Computed values

- 1,3-C6H8 on CO-precovered Rh(111) (7.9 nm⁻²), 1.01 nm² cell, chd: 1,3-cyclohexadiene: rev-vdW-DF2 net atoms-in-molecules (AIM) charge of the adsorbate 0.31 e, ΔΦ (after minus before adsorption) -1.08 eV, maximum harmonic vibrational wavenumber of the adsorbate 3146 cm-1